First-principles data

| Compound | Space group | System | Functional | Calculated E<sub>g</sub> (direct) [eV] |
|---|---|---|---|---|
| Y<sub>5</sub>InN<sub>6</sub> | P2/m, monoclinic | +1.6% isotropic strain within the (010) plane | evGW0@r2SCAN | 1.218 |